At the r²SCAN on r²SCAN+rVV10 geometries level, a Cl atom (in Cl3W; bonded to W, and to Ir of the surface; one of 2 alike) of the adsorbed product of the step WCl4* → WCl3* + Cl* (earlier: WCl5 dissociates at its bond to Cl) on uncovered (111) face of iridium (areal coverage of 0.98 per square nanometer) (remark: the product may have lower forms) shows a net Bader charge of the chlorine atom in the ground state of -0.43 e, a net Bader charge of the core-ionized chlorine atom, core-hole charge included of 0.01 e and a Bader electrons gained by the adsorbate upon core-hole creation (overestimates the charge transfer) of 0.77.
At the r²SCAN+rVV10 on rev-vdW-DF2 geometries level, an ordered monolayer of the phosphonic acid C7H9O3P (R-PO(OH)2 → RPO3H* + H*, R = benzyl, H* on a surface anion) on (-111) face of bare monoclinic ZrO<sub>2</sub> (2-molecule cell, 4.51 molecules/nm²) (remark: not checked against measurements; a proton has passed between the heads, so the equation gives their average form) shows a monolayer formation energy per molecule from the uncoated substrate and the vapor (negative values favorable) of -3.08 eV.
According to PBEsol, the band of the bend of OH bonded to Si (mixed with the Si-O stretch of OH bonded to Si; motion of the slab's own bonds; the higher in wavenumber of 2 such; one mode per cell) at the reacting site before the step O-HfCl3* + Me2NNH2 → O-HfCl2(NHNMe2)* + HCl (earlier: HfCl4 binds at O-H and loses Cl as HCl) on α-cristobalite SiO2(101) with 4.9 single silanols per nm² (1.6 nm² cell) (remark: such values missed their lab check in r2SCAN+rVV10) has a harm. freq. of 968 cm-1.
According to LAK on r²SCAN geometries, an O atom (bonded to 4 Ga; 3.62 Å from the defect) at interstitial H (charge +1; as a hydroxyl; nearest metals Ga at 2.3 Å, Ga at 2.5 Å, Ga at 2.6 Å, Ga at 2.7 Å and Ga at 2.9 Å) in a-InGaO (In:Ga = 1:5) (remark: such values missed their lab check; a learned potential made the glass) has an electric quadrupole coupling constant C_Q of the O-17 nucleus of -2.49 MHz.
At the r²SCAN+rVV10 level, an I atom (bonded to H, and to 3 Rh of the surface) of intact adsorbed HI on uncovered (111) face of rhodium (areal coverage of 1.01 per square nanometer) (remark: at best metastable, as a reacted form is lower) shows an I–H bond length of 1.69 Å, a closest I–Rh contact distance to the surface of 2.63 Å, a largest I(adsorbate)–Rh(surface) bond distance of 3.13 Å and a z − z(top heavy atom of the adsorbate-free surface) of 2.3 Å.
At the r²SCAN molecular dynamics level, the recoil ejection of Ga from the surface of GaN(0001), with three Cl for every four top Ga atoms (kick along the outward normal to the Ga atom, which has 3 Ga-N and 2 Ga-Cl bonds to the surface and lies 2.12 Å below the highest atom, 1.05 nm² cell at 0 K) (remark: not checked against measurements; may be off, as the trajectory didn't conserve energy well) shows an estimated asymptotic outward kinetic energy of GaCl<sub>3</sub> for an initial recoil energy of 7.093 eV of 0.21 eV.
According to rev-vdW-DF2//r²SCAN+rVV10, the etch step XeF2(g) → F (on 2 Ni) + XeF (on 2 Ni) (XeF2 breaking its Xe-F bond) on (100)-oriented nickel with a clean surface (periodic surface cell, 0.96 nm² in area) (remark: not checked against measurements) has a ΔE from the separated reactants to the product of -2.39 eV.
According to HSE06+D3(BJ), V_O near the interface of amorphous Al<sub>2</sub>O<sub>3</sub> deposited on monolayer WSe<sub>2</sub> (d = 2.1 Å from interface 1 into a-Al<sub>2</sub>O<sub>3</sub>, local coordination 3 × Al) (remark: one site in one model) has a total spin magnetic moment (q = 0) of 0.00 Bohr magnetons and a shortest Al–Al internuclear distance across the vacancy with defect charge q = 0 of 2.51 Å.
According to r2SCAN, an O atom (bonded to 1 In and 2 Ga; 1.99 Å from the defect) at interstitial H (charge +1; as a hydroxyl; nearest metals In at 2.6 Å, In at 2.8 Å, In at 2.8 Å, Ga at 3.3 Å and In at 3.6 Å) in a-InGaO (In:Ga = 2:1) (remark: such values missed their lab check; a learned potential made the glass) has an electric quadrupole coupling constant C_Q of the O-17 nucleus of 2.80 MHz and an electric field gradient asymmetry parameter of 0.61.
According to r²SCAN ΔSCF on r²SCAN+rVV10 geometries, a surface Ru atom (bonded to 3 H and 9 Ru, and to Al of the adsorbate; level with the adsorbate-free surface's top heavy atom) beside intact adsorbed AlH3(NMe3) on Ru(0001), with a full layer of H in fcc hollows (coverage 0.99 per nm²) (remark: its lab check passed, but had no case like this) has a Ru 3d5/2 core-level binding energy relative to E<sub>F</sub> (calibrated against one experimental peak) of 279.57 eV, a Ru 3d5/2 core-level shift with respect to the substrate line of -0.43 eV, a Ru 3d5/2 core-level shift excluding final-state screening, relative to the same line of the substrate of -0.38 eV and a final-state term of ΔE<sub>B</sub>(Ru 3d5/2) relative to the substrate peak of -0.05 eV.
At the DD-PBE0 on HSE06 geometries level, a nearest-neighbor Vac<sub>Mg</sub>–Ti<sub>Mg</sub> pair in magnesium oxide (charge +2, spin 1, approx. C2v) (remark: HSE06, which gave the structure, may spread the hole too far) shows a combined contribution of all magnesium atoms to the net spin magnetisation of -0.03 electrons, a combined contribution of all oxygen atoms to the net spin magnetisation of 2.03 electrons and a combined contribution of all titanium atoms to the net spin magnetisation of 0.00 electrons.
According to r2SCAN, B at a vacancy trap on the Mo sublattice of cubic trimolybdenum silicide (Pm-3n, No. 223) (B coordination: 2 Si + 6 Mo, vacancy E<sub>f</sub> included, B ref.: B<sub>2</sub>H<sub>6</sub> with H<sub>2</sub> evolved, Mo ref.: pure element) (remark: not checked against measurements) has a heat of solution without zero-point correction of 2.48 eV and an E<sub>sol</sub> (with ZPE) of 2.11 eV.
At the r2SCAN level, an O atom (neighbours Ga at 1.93 Å (which has 5 O), In at 2.12 Å (6 O), In at 2.27 Å (5 O), Zn at 2.31 Å (4 O); 2.5 Å from the defect) at an O vacancy with one H 2.8 Å away (charge -1; as H on metal; the missing O was bonded to 3 In; the metals nearest to the vacant site are In at 1.9 Å, In at 2.0 Å, In at 2.5 Å, In at 3.1 Å and In at 3.2 Å) in In-Ga-Zn oxide (amorphous, 4:2:3 metal atomic ratio) (remark: such values missed their lab check; a learned potential made the glass; metals trap two of the electrons, and in HSE06 such forms are almost never as stable as charge +1; the sign means little, as η is near 1) shows an electric quadrupole coupling constant C_Q of the O-17 nucleus of -2.40 MHz and an electric field gradient asymmetry parameter of 0.86.
According to RPBE ΔSCF on r²SCAN+rVV10 geometries, a W atom (in Cl3W; bonded to 3 Cl, and to 4 W of the surface) of the adsorbed product of the step WCl4* → WCl3* + Cl* (earlier: WCl5 dissociates at its bond to Cl) on uncovered (110) face of tungsten (areal coverage of 0.88 per square nanometer) (remark: its lab check passed, but had no case like this; the product may have lower forms; less sure for a transition metal in a compound) has a W 4f7/2 core-level binding energy relative to E<sub>F</sub> (calibrated against one experimental peak) of 31.32 eV and a W 4f7/2 core-level shift with respect to the substrate line of -0.07 eV.
At the PBEsol on HSE06 geometries level, Rh on Al's site in α-Al2O3 (R-3c) (charge -2, spin 1, about C3 symmetry, nucleus: O with 4 Al at 1.80 to 2.08 Å, 4.25 Å from the atom with the most spin, mean of 3 alike) (remark: the sign means little, as η is near 1) shows a ¹⁷O quadrupolar coupling constant C<sub>Q</sub> of -2.08 MHz.
At the RPBE//rev-vdW-DF2 level, the elementary step SiCl<sub>4</sub>* → SiCl<sub>3</sub>* + Cl* on TaSi<sub>2</sub>(10-12) (Si termination) with N(CH<sub>3</sub>)<sub>2</sub> pre-adsorbed at 3.9 per nm² (slab area 1.53 × 10⁻¹⁴ cm² per cell) (remark: the barrier may be too low, as DFT didn't follow the whole path) shows an apparent activation energy relative to the gas-phase reactant of 2.18 eV.
According to PW6B95-D3(BJ)//ωB97X-D3(BJ), the gas-phase ligand exchange RuOF4 + AlH(CH3)2 → RuH(O)F3 + Al(CH3)2F (remark: not checked against measurements; a species has a lower, rearranged form) has a ΔH<sub>r</sub>(T = 298 K) of -231.0 kJ/mol.
At the DD-RSH-CAM level, the Si<sub>i</sub> defect in cubic MgZn<sub>3</sub>Se<sub>4</sub> (P-43m, No. 215) (alloy with an ordered atomic arrangement) (remark: a lower state may be missing; a charge may not be stable; this method missed its lab check) shows a (2+/+) thermodynamic transition level above the valence band edge of 2.01 eV, a (2+/+) thermodynamic transition level below the conduction band edge of 1.37 eV, a (+/0) thermodynamic transition level above the valence band edge of 2.03 eV, a (+/0) thermodynamic transition level below the conduction band edge of 1.34 eV, a (0/-) thermodynamic transition level above the valence band edge of 3.19 eV and a (0/-) thermodynamic transition level below the conduction band edge of 0.18 eV.
According to r²SCAN+rVV10, the ligand transfer F* + SOCl2 → Cl* + SOFCl, which hands Cl to a top Al atom (originally bonded to 6 F) on α-AlF<sub>3</sub>(01-12) at its sixfold-coordinated site (periodic surface cell, 1.92 nm² in area) (remark: not checked against measurements) has an E<sub>ads</sub> before reaction (negative = bound) of -1.52 eV, a ΔE (separated reactants → separated products) of 0.30 eV, a reaction energy from the separated reactants to the adsorbed products, before desorption of -0.83 eV and a desorption energy of the gaseous reaction product of 1.13 eV.
According to HSE06, B on Al's site next to a vacancy of N in wurtzite AlN (P63mc) (charge +2, spin 1/2, about Cs symmetry, nucleus: N with 4 Al at 1.83 to 1.93 Å, 3.12 Å from the atom with the most spin, mean of 2 alike) has a site-projected net spin of p character (PAW sphere) of 0.017 electrons.
According to r2SCAN, cubic cadmium telluride (F-43m, No. 216) (compressive loading in the [100] direction, uniaxial stress state) has a smallest eigenvalue ρv² of the acoustic tensor under 20% compressive strain of 3.6 GPa, a smallest eigenvalue ρv² of the acoustic tensor under 26% compressive strain of 4.2 GPa and a smallest eigenvalue ρv² of the acoustic tensor under 28% compressive strain of 4.9 GPa.
According to r²SCAN+rVV10, the reaction Si-H + HCl → Si-Cl + H2 of one molecule with one Si-H bond in amorphous Si<sub>46</sub>N<sub>32</sub>C<sub>26</sub>H<sub>28</sub> (SiCN:H, [H] = 21 at.%) (at one 1.5 Å bond picked as typical, with the attacked Si bonded to H at 1.50, C at 1.82, C at 1.84 and C at 1.88 Å, and the leaving H to 1 Si, with the molecule beside it, before it reacts) (remark: the glass is a bond-switching model; other bonds change too) has a q<sub>Bader</sub>(attacked Si) of 2.76 e, a net atomic charge of the leaving H from Bader analysis of -0.68 e, a net Bader charge on the reacting molecule's Cl of -0.30 e and an atoms-in-molecules (AIM) net charge of the transferred hydrogen of 0.28 e.
At the LAK on r²SCAN geometries level, a Ga atom (bonded to 4 O; 2.93 Å from the defect) at an O vacancy (charge 0; the missing O was bonded to 2 Ga and 1 Zn; nearest metals Ga at 1.3 Å, Zn at 1.8 Å, Ga at 2.4 Å, Ga at 2.9 Å and Zn at 3.5 Å) in a-GaZnO (Ga:Zn = 5:1) (remark: such values missed their lab check; a learned potential made the glass) shows a ⁷¹Ga NMR quadrupolar coupling parameter C_Q of 32.4 MHz.
According to r2SCAN, dissolved Ca in Nb4N3 (I4/mmm) (rich limits set by the pure elements or spontaneous vacancies, ignoring other compounds) (remark: this method missed its lab check) has an equilibrium activation energy for diffusion by the Nb vacancy mechanism, relative to its most stable site (Nb-rich limit) of 5.10 eV and an equilibrium E<sub>a</sub> for Nb-vacancy-assisted diffusion from the ground-state site, N-rich of 3.47 eV.